{"formula": "ordered Mg0.6Zn0.4O", "sg": "C2/m, #12", "xc": "PBEsol", "length of lattice vector a [Å]": 9.942, "length of lattice vector b [Å]": 2.998, "c-axis lattice parameter [Å]": 7.329}
{"formula": "rhombohedral GeTe", "case": "substitutional I on the Te site, 1 of 16 replaced", "xc": "PBEsol", "length of lattice vector a [Å]": 4.152, "c-axis lattice parameter [Å]": 10.47, "average distance from the impurity site to the 6 nearest atoms [Å]": 3.079, "volumetric strain based on volume per atom [%]": 0.101}